First-principles data

Within r2SCAN+rVV10, Ba₂AgHfS₅ (space group Cmc2₁) is found to have a sulfur 3p band centre (filled states only, Fermi level at zero) of -2.17 eV. Co4Ni8Pt (space group C2/m) was studied in r²SCAN, where its N(E_F) with SOC equals 0.97 per eV per atom and its cohesive energy including spin-orbit coupling equals 4.64 eV/atom. Within r²SCAN, Ag₂Al₅ (space group R-3m) is found to have a L* of 91, a color coordinate a* of 2, a CIE b* of -2 and a C*_ab of 3. Cu₄AgAu₅ (space group P4/mmm) was studied in r²SCAN (remark: metallic, and in good metals electrons carry most of the heat), where its K/G equals 5.16, its longitudinal sound velocity v_L equals 3.57 km s⁻¹, its v_t equals 1.40 km s⁻¹, its average speed of sound equals 1.59 km s⁻¹, its Debye temperature equals 191 K and its minimum lattice thermal conductivity κ_min equals 0.58 W/m·K. Within r²SCAN, neodymium iodate (Nd(IO₃)₃) (space group P2₁/c) is found to have an elastic tensor component C46 of 4.3 GPa. Within r2SCAN+rVV10, C₆H₆N₂O₄ (space group Pc) is found to have a convex hull distance ΔE_hull of 148 meV/atom, an E_coh of 5.06 eV/atom and a density of 1.78 g/cc. C14H19CrNO2S2 (space group P-1) was studied in r2SCAN+rVV10, where its number of 2p electrons per carbon atom in filled states equals 2.8, its occupied C 2p band center relative to the valence band maximum equals -5.60 eV, its number of 2p electrons per oxygen atom in filled states equals 4.5, its occupied O 2p band center relative to the valence band maximum equals -6.39 eV, its number of 3p electrons per sulfur atom in filled states equals 4.2 and its occupied S 3p band center relative to the valence band maximum equals -2.83 eV. Rb₂MnSnO₄ (space group I-4) was studied in r2SCAN+U, where its electric field gradient (EFG) V_zz at oxygen nuclei equals 8.51 ×10²¹ V/m², its EFG asymmetry (O) equals 0.04, its modulus of the oxygen nuclear quadrupole coupling e²Qq/h equals 5.27 MHz and its highest pure quadrupole resonance frequency of oxygen equals 1.58 MHz. BaHg2ZnF8 (space group P2/m) was studied in HSE, where its calculated band gap equals 3.6 eV. Within r²SCAN, Mg₅AgSn₄ (space group P4/mmm) is found to have an average Mg Bader charge of 1.48 e, an average Ag Bader charge of -1.81 e and an average Sn Bader charge of -1.40 e. MgZnV₄O₁₀ (space group Amm2) was studied in r2SCAN+U, where its net spin moment equals 0.0 μ_B/atom. NbNi₂TeSe₂ (space group P2₁/m) was studied in r2SCAN+rVV10, where its electric field gradient (EFG) V_zz at niobium nuclei equals -4.19 ×10²¹ V/m², its EFG asymmetry (Nb) equals 0.10, its modulus of the niobium nuclear quadrupole coupling e²Qq/h equals 32.4 MHz, its highest pure quadrupole resonance frequency of niobium equals 5.40 MHz, its electric field gradient (EFG) V_zz at tellurium nuclei equals 27.7 ×10²¹ V/m² and its EFG asymmetry (Te) equals 0.98. SrCuBiSb (space group P4/nmm) was studied in r2SCAN+rVV10, where its average Bader volume per Sr atom equals 19.8 Å³, its average Bader volume per Cu atom equals 15.9 Å³, its average Bader volume per Bi atom equals 38.1 Å³ and its average Bader volume per Sb atom equals 34.0 Å³. Within r²SCAN, YPt₂Zn₂ (space group I4/mmm) is found to have a L* of 79, a color coordinate a* of 3, a CIE b* of 6 and a C*_ab of 7. Within r²SCAN, BaRhIrGe₂ (space group I-4m2) is found to have a mean imaginary dielectric constant ε₂ due to interband transitions at wavelengths of 800 to 2500 nm of 20. CaGdNi2Zn (space group Imm2) was studied in r²SCAN, where its net spin moment equals 0.0 μ_B/atom. Within r²SCAN, lanthanum borate (LaBO₃) (space group Cmcm) is found to have a band gap pressure coefficient of 40.0 meV/GPa, a calculated V(dE_g/dV) of -5.84 eV, a calculated derivative of the smallest direct gap with respect to ln V of -5.75 eV and a bulk modulus of 146 GPa. Fe₇Ga (space group I4/mmm) was studied in r²SCAN, where its electric field gradient (EFG) V_zz at gallium nuclei equals 0.73 ×10²¹ V/m², its EFG asymmetry (Ga) equals 0.00, its modulus of the gallium nuclear quadrupole coupling e²Qq/h equals 3.03 MHz and its highest pure quadrupole resonance frequency of gallium equals 1.52 MHz. Within r2SCAN+rVV10, C₁₀H₈N₄S (space group P3₂21) is found to have an electron density-of-states effective mass of 14 m0, a CB effective density of states at room temperature of 1.3e+21 cm⁻³, a CB1–CB2 separation of 0.00 eV, a valence-band hole effective mass of 23 m0, a m_dh* of 12 m0 and a valence band effective density of states N_v at room temperature of 1e+21 cm⁻³. FeP₂TeO₈ (space group P-1) was studied in r2SCAN+U, where its enthalpy of formation equals -2.0 eV/atom. Within HSE, Co₂NiPd₆ (space group Fmmm) is found to have a calculated band gap of 0.0 eV. Within r2SCAN+U+rVV10, In₄CrCl₆ (space group P4/mnc) is found to have an enthalpy of formation of -1.0 eV/atom. KCdAs (space group P4/nmm) was studied in r2SCAN+rVV10, where its average Bader volume per K atom equals 22.7 Å³, its average Bader volume per Cd atom equals 20.8 Å³ and its average Bader volume per As atom equals 37.3 Å³. Rh₂CuSi (space group P4/mmm) was studied in r²SCAN, where its interband ε_2 at 3 eV equals 14 and its interband ε_2 at 5 eV equals 5.5.